BEEF-vdW predicts that CoTe₅ (P2/m) (P = 2 GPa) has a frequency of the lowest Γ-point optical mode (negative values denote imaginary frequencies) of -40.91 cm⁻¹.